{"compound": "Si(100)-(2×1) with the dangling bond of each dimer atom saturated by H", "system": "gain peak (mostly the symmetric C-H stretch of CH3 bonded to C) in the infrared difference spectrum (after less before, reacting groups only, field normal to the surface, 20 cm-1 line width) of the step Si-H* + Hf(MeCp)2Me(OMe) → Si-Hf(MeCp)2(OMe)* + CH4, 1.2 nm² cell", "method": "r2SCAN+rVV10", "remark": "not checked against measurements; the product may have lower forms", "infrared intensity gained (per cell, as that of one line of the same height) [km/mol]": 30}
{"compound": "(101) surface of α-cristobalite SiO2 with 4.9 Q³ silanols/nm²", "system": "gain peak (mostly the C-H stretch of CH bonded to two O) in the infrared difference spectrum (after less before, reacting groups only, field normal to the surface, 20 cm-1 line width) of the step O-Ru(C5H5)* + HCOOH → O-Ru(O2CH)* + CpH (earlier: RuCp2 binds at O-H and loses Cp as CpH), 1.6 nm² cell", "method": "r2SCAN+rVV10", "remark": "not checked against measurements; the product may have lower forms", "infrared intensity gained (per cell, as that of one line of the same height) [km/mol]": 7.1}